Calculated properties

When hydrogen interstitial defect in a-Ga-Zn-O, Ga/Zn = 1/5 (site-averaged value) is calculated with DD-PBE0 (remark: a learned potential made the glass; not checked against measurements), the transition level below conduction band (+1/-1, counting only the hydride at -1) is -0.07 eV.

We ran HISS on O_i in amorphous InGaZnO₄ (at a site where it rests at charge 0 as a peroxide ion, with O bonded to Ga at 1.86 Å, Ga at 2.25 Å, and O bonded to Zn at 1.92 Å) (remark: a learned potential made the glass; not checked against measurements, and a related check on crystals missed; a single hole may be bound too weakly; one site in one model; includes a lasting rearrangement of the glass) and found that its transition level below conduction band (0/-1) is 1.60 eV, its transition level below conduction band (-1/-2) is 1.81 eV, its transition level above valence band (0/-1) is 1.79 eV and its transition level above valence band (-1/-2) is 1.59 eV.

When oxygen interstitial defect in a-In-Ga-O, In/Ga = 1/1 (at a site where it rests at charge 0 as a peroxide ion, with O bonded to Ga at 1.95 Å, and O bonded to Ga at 1.92 Å, Ga at 1.96 Å) is calculated with HSE06 (relaxed in HSE06) (remark: a learned potential made the glass; not checked against measurements, and a related check on crystals missed; one site in one model), the transition level below conduction band (0/-1) is 0.86 eV, the transition level below conduction band (-1/-2) is 1.07 eV, the transition level above valence band (0/-2) is 1.86 eV, the transition level above valence band (0/-1) is 1.96 eV and the transition level above valence band (-1/-2) is 1.75 eV.

When N on O's site in amorphous In-Ga-Zn oxide (In:Ga:Zn = 1:1:4) (mean over sites) is calculated with HISS (remark: a learned potential made the glass; not checked against measurements, and a related check on crystals missed), the transition level below conduction band (+1/-1) is 1.19 eV and the transition level above valence band (+1/-1) is 2.07 eV.

When N on O's site in amorphous In-Ga-Zn oxide (In:Ga:Zn = 3:1:1) (at an O site originally bonded to Ga at 1.86 Å, Zn at 2.06 Å, In at 2.34 Å, In at 2.48 Å) is calculated with DD-PBE0 (remark: a learned potential made the glass; not checked against measurements, and a related check on crystals missed; a single hole may be bound too weakly; one site in one model), the transition level below conduction band (+1/0) is 0.39 eV, the transition level below conduction band (0/-1) is 0.89 eV, the transition level above valence band (+1/0) is 2.69 eV and the transition level above valence band (0/-1) is 2.19 eV.

When V_O defect in amorphous In-Ga-Zn oxide, In/Ga/Zn = 2/1/2 (independent structural model 4 with 161 atoms) is calculated with HISS (remark: a learned potential made the glass; not checked against measurements; corrected for the glass's own relaxation), the transition level below conduction band (+2/0, between each charge's most stable site) is 0.09 eV.

We ran DD-PBE0 on interstitial H in a non-crystalline In-Ga-Zn mixed oxide (In:Ga:Zn = 2:3:1 by moles of metal) (independent structural model 6 with 174 atoms) (remark: a learned potential made the glass; not checked against measurements) and found that its transition level below conduction band (+1/-1, between each charge's most stable site, counting only the hydride at -1) is -0.23 eV and its transition level below conduction band (+1/-1, between each charge's most stable site) is 0.22 eV.

When N on O's site in amorphous In-Ga-Zn oxide (In:Ga:Zn = 5:1:6) (at an O site originally bonded to In at 2.14 Å, In at 2.20 Å, In at 2.21 Å) is calculated with HISS (remark: a learned potential made the glass; not checked against measurements, and a related check on crystals missed; a single hole may be bound too weakly; one site in one model), the transition level below conduction band (+1/0) is 0.32 eV, the transition level below conduction band (0/-1) is 0.76 eV, the transition level above valence band (+1/0) is 2.75 eV and the transition level above valence band (0/-1) is 2.32 eV.

We ran HISS on missing oxygen atom in amorphous Ga-Zn oxide with an Ga-to-Zn atomic ratio of 2:1 (independent structural model 3 with 168 atoms) (remark: a learned potential made the glass; not checked against measurements) and found that its transition level below conduction band (+2/0, between each charge's most stable site) is 0.40 eV.

We ran HISS on the fluorine-on-oxygen substitutional defect in Ga₂O₃ (amorphous) (O site, originally CN = 3 with r(O–Ga) = 1.79, 1.86, 1.98 Å) (remark: a learned potential made the glass; not checked against measurements; one site in one model; the ion has left its site, so it's more like an interstitial near a neutral vacancy) and found that its transition level below conduction band (+1/-1) is 0.24 eV.

We ran r2SCAN on missing oxygen atom in amorphous In-Zn oxide with an In-to-Zn atomic ratio of 1:3 (independent structural model 1 with 153 atoms) (remark: a learned potential made the glass; not checked against measurements; the RPA puts such levels lower in energy) and found that its transition level below conduction band (+2/0, between each charge's most stable site) is -0.41 eV.

When interstitial O in a non-crystalline In-Ga-Zn mixed oxide (In:Ga:Zn = 3:1:2 by moles of metal) (site hosting a peroxo group at defect charge 0, one O having In neighbors at 2.12 and 2.20 Å, its partner Zn at 2.03 Å and In at 2.19 and 2.27 Å) is calculated with HISS (remark: a learned potential made the glass; not checked against measurements, and a related check on crystals missed; one site in one model), the transition level below conduction band (0/-2) is 1.06 eV and the transition level above valence band (0/-2) is 2.12 eV.

When interstitial O in amorphous In-Ga-Zn oxide (In:Ga:Zn = 4:1:1) (at a site where it rests at charge 0 as a peroxide ion, with O bonded to In at 2.15 Å, In at 2.37 Å, and O bonded to In at 2.15 Å, In at 2.28 Å, In at 2.38 Å) is calculated with HSE06 (remark: a learned potential made the glass; not checked against measurements, and a related check on crystals missed; the RPA puts such levels lower in energy; one site in one model), the transition level below conduction band (0/-2) is 0.42 eV.

When N on O's site in amorphous In-Ga-Zn oxide (In:Ga:Zn = 2:1:1) (at an O site originally bonded to Ga at 1.79 Å, Zn at 1.93 Å, In at 2.08 Å) is calculated with HISS (remark: a learned potential made the glass; not checked against measurements, and a related check on crystals missed; one site in one model), the transition level below conduction band (+1/-1) is 0.66 eV and the transition level above valence band (+1/-1) is 2.59 eV.

When oxygen interstitial defect in a-In-Zn-O, In/Zn = 2/1 (peroxide dumbbell when relaxed at charge 0, O–In bonds of 2.20/2.26 Å at one end and 2.18/2.26/2.31 Å at the other) is calculated with DD-PBE0 (remark: a learned potential made the glass; not checked against measurements, and a related check on crystals missed; one site in one model), the transition level below conduction band (0/-2) is 0.60 eV and the transition level above valence band (0/-2) is 1.86 eV.

When N on O's site in amorphous In-Ga-Zn oxide (In:Ga:Zn = 3:2:1) (at an O site originally bonded to Ga at 1.89 Å, Zn at 1.94 Å, In at 2.18 Å, In at 2.49 Å) is calculated with DD-PBE0 (remark: a learned potential made the glass; not checked against measurements, and a related check on crystals missed; one site in one model), the transition level below conduction band (+1/-1) is 1.33 eV and the transition level above valence band (+1/-1) is 2.03 eV.

When substitutional F on the O site in amorphous In-Zn-O (In:Zn = 1:2) (O site with Zn–O bonds of 2.02 and 2.22 Å and In–O bonds of 2.09 and 2.13 Å before substitution) is calculated with HSE06 (remark: a learned potential made the glass; not checked against measurements; one site in one model; may include the glass's own relaxation; the ion has left its site, so it's more like an interstitial near a neutral vacancy), the transition level below conduction band (+1/-1) is -0.21 eV.

When V_O defect in amorphous In-Ga-Zn oxide, In/Ga/Zn = 5/1/3 (independent structural model 5 with 168 atoms) is calculated with r2SCAN (remark: a learned potential made the glass; not checked against measurements; the RPA puts such levels lower in energy; corrected for the glass's own relaxation), the transition level below conduction band (+2/0, between each charge's most stable site) is -0.59 eV.

We ran HSE06 on missing oxygen atom in amorphous In-Zn oxide with an In-to-Zn atomic ratio of 1:1 (independent structural model 6 with 162 atoms) (remark: a learned potential made the glass; not checked against measurements; the RPA puts such levels lower in energy) and found that its transition level below conduction band (+2/0, between each charge's most stable site) is -0.22 eV.

We ran r2SCAN on self-trapped holes (peroxide, charge state +2) in amorphous Ga-Zn-O (Ga:Zn = 1:1) (on atoms within a few Å of an O site at the top of the valence band, originally bonded to Zn at 1.86 Å, Ga at 1.97 Å, Zn at 2.01 Å, Zn at 2.01 Å) (remark: a learned potential made the glass; not checked against measurements, and a related check on crystals missed; one site in one model; the holes would rather be in the valence band) and found that its transition level below conduction band (+2/0) is 1.55 eV and its transition level above valence band (+2/0) is -0.21 eV.

When N on O's site in amorphous In-Ga-Zn oxide (In:Ga:Zn = 2:2:1) (at an O site originally bonded to In at 2.12 Å, Zn at 2.13 Å, In at 2.19 Å, In at 2.25 Å) is calculated with DD-PBE0 (remark: a learned potential made the glass; not checked against measurements, and a related check on crystals missed; one site in one model), the transition level below conduction band (+1/-1) is 1.24 eV and the transition level above valence band (+1/-1) is 2.15 eV.

When self-trapped holes (peroxide, charge state +2) in amorphous In-Zn-O (In:Zn = 1:5) (mean value for sites at the upper edge of the valence band) is calculated with HSE06 (remark: a learned potential made the glass; not checked against measurements, and a related check on crystals missed), the transition level below conduction band (+2/0) is 1.40 eV and the transition level above valence band (+2/0) is 0.64 eV.

We ran HSE06 (relaxed in HSE06) on self-trapped holes (peroxide, charge state +2) in amorphous In-Ga-O (In:Ga = 3:1) (within a few Å of an O site at E_V, initial d(O–In) = 2.05, 2.14, 2.19 Å) (remark: a learned potential made the glass; not checked against measurements, and a related check on crystals missed; one site in one model) and found that its transition level below conduction band (+2/0) is 1.06 eV and its transition level above valence band (+2/0) is 1.17 eV.

We ran DD-PBE0 on a self-trapped hole center in the peroxide configuration (q = +2) in amorphous In-Ga-Zn oxide (1:1:2 cation ratio) (mean value for sites at the upper edge of the valence band) (remark: a learned potential made the glass; not checked against measurements, and a related check on crystals missed) and found that its transition level below conduction band (+2/0) is 2.28 eV and its transition level above valence band (+2/0) is 1.20 eV.

When oxygen interstitial defect in a-In-Zn-O, In/Zn = 5/1 (at a site where it relaxes in charge state 0 to a peroxide ion, with O–In bonds of 2.19, 2.20 and 2.64 Å on one O and 2.13 and 2.29 Å on the other) is calculated with HSE06 (remark: a learned potential made the glass; not checked against measurements, and a related check on crystals missed; a single hole may be bound too weakly; one site in one model), the transition level below conduction band (-1/-2) is 0.52 eV and the transition level above valence band (-1/-2) is 1.38 eV.

We ran HSE06 (relaxed in HSE06) on N on O's site in amorphous In-Ga oxide (In:Ga = 1:5) (at an O site originally bonded to Ga at 1.91 Å, Ga at 2.06 Å, Ga at 2.07 Å, In at 2.33 Å) (remark: a learned potential made the glass; not checked against measurements, and a related check on crystals missed; one site in one model) and found that its transition level below conduction band (+1/0) is 1.40 eV, its transition level below conduction band (0/-1) is 1.93 eV, its transition level above valence band (+1/-1) is 1.56 eV, its transition level above valence band (+1/0) is 1.83 eV and its transition level above valence band (0/-1) is 1.30 eV.

When the fluorine-on-oxygen substitutional defect in In₂O₃ (amorphous) (O site, originally CN = 3 with r(O–In) = 2.09, 2.10, 2.17 Å) is calculated with r2SCAN (remark: a learned potential made the glass; not checked against measurements; one site in one model; in a larger cell the conduction band may take its electrons), the transition level below conduction band (+1/-1) is -1.38 eV.

When interstitial O in amorphous In-Ga-Zn oxide (In:Ga:Zn = 4:2:3) (at a site where it rests at charge 0 as a peroxide ion, with O bonded to Ga at 1.92 Å, Zn at 2.08 Å, and O bonded to Zn at 1.94 Å, Zn at 1.99 Å) is calculated with r2SCAN (remark: a learned potential made the glass; not checked against measurements, and a related check on crystals missed; the RPA puts such levels lower in energy; one site in one model), the transition level below conduction band (0/-2) is 0.65 eV.

We ran HSE06 (relaxed in HSE06) on a-InGaZnO (In:Ga:Zn = 1:2:1) with one O atom replaced by N (O site with Zn–O = 1.99 Å, In–O = 2.16, 2.23 Å and Ga–O = 2.18 Å before defect formation) (remark: a learned potential made the glass; not checked against measurements, and a related check on crystals missed; the RPA puts such levels lower in energy; one site in one model) and found that its transition level below conduction band (+1/-1) is 1.35 eV.

We ran DD-PBE0 on interstitial O in a non-crystalline In-Ga-Zn mixed oxide (In:Ga:Zn = 1:3:6 by moles of metal) (at a site where it relaxes in charge state 0 to a peroxide ion, with O–Zn bonds of 1.92, 1.95 and 2.24 Å on one O and 1.98 and 2.10 Å on the other) (remark: a learned potential made the glass; not checked against measurements, and a related check on crystals missed; a single hole may be bound too weakly; one site in one model; includes a lasting rearrangement of the glass) and found that its transition level below conduction band (0/-1) is 1.02 eV, its transition level below conduction band (-1/-2) is 2.03 eV, its transition level above valence band (0/-1) is 2.92 eV and its transition level above valence band (-1/-2) is 1.91 eV.

We ran HISS on substitutional N on the O site in amorphous Ga-Zn-O (Ga:Zn = 5:1) (O site, originally CN = 3 with r(O–Ga) = 1.85, 1.85, 1.89 Å) (remark: a learned potential made the glass; not checked against measurements, and a related check on crystals missed; one site in one model) and found that its transition level below conduction band (+1/-1) is 1.54 eV and its transition level above valence band (+1/-1) is 2.90 eV.

We ran r2SCAN on interstitial O₂ in amorphous In-Ga-O (In:Ga = 2:1) (at a site beside a void where it rests at charge 0 as a triplet O2 molecule, with O bonded to In at 2.60 Å, and O bonded to In at 2.54 Å) (remark: a learned potential made the glass; not checked against measurements, and a related check on crystals missed; one site in one model; includes a lasting rearrangement of the glass) and found that its transition level below conduction band (0/-2) is 0.76 eV, its transition level below conduction band (0/-1) is 0.49 eV and its transition level below conduction band (-1/-2) is 1.03 eV.